Computed values

SCAN predicts that cubic In2Ir (space group Fm-3m, No. 225) has a DOS within ~0.2 eV of EF of 0.458 states/eV per atom and a Fermi velocity averaged over the Fermi surface of 8.659 10⁵ m/s.

HSE06 predicts that tetragonal CuRh (space group P4/mmm, No. 123) has a DOS within ~0.2 eV of EF of 0.593 states/eV per atom, a spin polarisation of the electronic states near the Fermi level of -55.19 % and a maximum local spin moment of 1.163 μB.